Computed values

Compound; System; Functional; Remark; Most stable defect charge state at the valence-band edge of 4H-SiC [e]; Thermodynamically stable charge state with the Fermi level at the 4H-SiC CBM [e]
O vacancy with added F near the interface of SiO2 on the polar faces of 4H-SiC (model 3); a-SiO₂, 0.8 Å from interface 1 with the Si-terminated (0001) face of 4H-SiC; DFT (r2SCAN); "one site in one model; shallow levels aren't counted; the passivant doesn't stay bonded at the defect; its depth differs with its charge"; 1; -1